First-principles data

charge-compensated Ga-doped tetragonal ZrO$_{2}$ (P42/nmc) with Ga on 12.5% of cation sites and vacancies on 3.12% of O sites, in-plane lattice fixed to the polar phase's (111) plane at 0% biaxial strain, most stable orientation of this phase, one Zr$_{28}$Ga$_{4}$O$_{62}$ special quasirandom structure
functional: r2SCAN+rVV10
remark: the tetragonal cell is distorted, and is tetragonal only on average
mean Bader net atomic charge on gallium: 1.97 e
mean Bader net atomic charge on zirconium: 2.69 e
mean Bader net atomic charge on oxygen: -1.34 e

sphalerite-structure GaN:Cr (8.33 at.% of cations), σ = 0, single SQS configuration, Ga$_{44}$Cr$_{4}$N$_{48}$
functional: r2SCAN+rVV10
mean Bader net atomic charge on gallium: 1.65 e
mean Bader net atomic charge on chromium: 1.56 e
mean Bader net atomic charge on nitrogen: -1.64 e